K4MgAu7 (space group #164) / r2SCAN / density ρ: 9.32 g/cc / energy relative to the most stable decomposition products: 90 meV per atom / E_coh: 2.74 eV/atom / DOS(EF): 0.29 per eV per atom
CaTb2S4 (space group I-42d) / r2SCAN / volume per atom: 21 A^3/atom
(112) Mn5Ga2Al surface (space group #139) / r2SCAN / surface energy γ: 1.6 J m-2
SrRh3O6 (space group #11) / PBEsol / volume per atom: 14 A^3/atom